Computed values

Compound  Space group  System  Functional  Remark  Valence band maximum below the vacuum level [eV]  experiment
Ca₃BN₃  P4/mmm  (110)-oriented surface, 7.6-Å-thick slab  HSE06@PBE  -  3.68  -
AgReO4  I41/a  (001) surface, 11.3 Å film  r²SCAN  -  7.32  -
In₃PAsSb  Imm2  (010)-oriented surface, 4.4-Å-thick slab  PBE  -  4.78  -
GeSi₅  I-4m2  (100)-oriented surface, 5.8 Å layer with hydrogen surface passivation  LDA  -  4.87  -
monoclinic Ga₂O₃  -  (100)-oriented surface, 11.9-Å-thick slab  PBEsol  -  7.07  -
PtSSe  P-3m1  ultrathin sheet, 3-layer-thick film  PBE+D3(BJ)  doubtful  5.37  -
MoW2Se3Te3  -  sheet  HSE06  doubtful  5.72  -
Al₃Sb₂As  P3m1  (11-20)-oriented surface, 8.6-Å-thick slab  HSE06@PBE  -  5.32  -
beta-Si₃N₄  P6₃/m  (0001)-oriented surface, 7.3-Å-thick slab  LDA  -  5.91  -
zinc-blende CdS  F-43m  (110) surface, 6.3 Å film  PBE  -  5.90  CdS (phase not stated): ionisation energy = 6.7 eV (single crystal, (110) face, 1x1 surface)
PbSnO2  P4mm  sheet, 2 layers  HSE06@PBE  doubtful  6.02  -
ordered Sc₀.₅Al₀.₅N  P4/mmm  (110)-oriented surface, 4.3-Å-thick slab  HSEsol  -  4.21  -
ordered InSe₀.₅S₀.₅  R3m  ultrathin sheet, 2-layer-thick film  PBE+D3(BJ)  doubtful  6.02  -
GaPO₄  I-4  (100)-oriented surface, 9.9-Å-thick slab  SCAN  -  8.90  -
NaSi₂N₃  Cmc2₁  (110)-oriented surface, 4.8-Å-thick slab  HSE06@PBE  -  5.10  -
AlGaO₃  R3c  (11-20)-oriented surface, 7.3-Å-thick slab  LDA  -  7.34  -
wurtzite AlN  -  (10-10)-oriented surface, 5.4-Å-thick slab  LDA  -  5.98  AlN (P63mc): ionisation energy = 9.5 eV (air-exposed epitaxial film, unchanged after sputter and anneal, synchrotron ARUPS)
MgCd₂Zn₃O₆  C2  (100)-oriented surface, 15.2-Å-thick slab  r²SCAN  -  5.90  -
ordered Cs₀.₅Rb₀.₅Cl₀.₅I₀.₅  R3m  (11-20)-oriented surface, 7.7-Å-thick slab  vdW-DF-cx  -  4.78  -
ordered ZnS₀.₄Se₀.₂Te₀.₄  Imm2  (010)-oriented surface, 6.2-Å-thick slab  PBE  -  5.11  -
TiSiO₄  Cmmm  (100)-oriented surface, 9.4-Å-thick slab  PBEsol  -  7.49  -
4H-Ge  P63/mmc  (0001) surface, 13.4 Å film, hydrogen-capped  MS2  -  4.60  -
rock-salt RbH  Fm-3m  (110) surface, 8.4 Å film  revPBE+D3(BJ)  -  2.73  -
wurtzite ZnSe  -  (11-20)-oriented surface, 6.0-Å-thick slab  PBEsol  -  5.92  ZnSe (F-43m): ionisation energy = 6.76 eV
ordered In₀.₅Ga₀.₅Se  P-3m1  ultrathin sheet, 1 layer thick  PBE+D3(BJ)  doubtful  6.05  -
InBPSb  P3m1  (11-20)-oriented surface, 5.8-Å-thick slab  PBEsol  -  4.89  -
alpha-PbF₂  -  (010)-oriented surface, 7.8-Å-thick slab  PBE  -  6.73  -
β-GaS  -  ultrathin sheet, 3-layer-thick film  LDA  -  6.03  GaS (P63/mmc): ionisation energy = 6.5 eV
BiSbTe₃  R3m  ultrathin sheet, 2-layer-thick film  PBE0@PBE  doubtful  5.10  -
ordered Mg₀.₅Cd₀.₅S  P4/mmm  (110)-oriented surface, 8.0-Å-thick slab  PBEsol  -  4.76  -
wurtzite AlAs  P63mc  (10-10) surface, 6.9 Å film  PBE+D3(BJ)  -  5.30  AlAs (F-43m): ionisation energy = 6 eV
stishovite (SiO₂)  -  (001)-oriented surface, 4.0-Å-thick slab  HSE06@PBE  -  8.32  SiO2 (amorphous): ionisation energy = 9.4 eV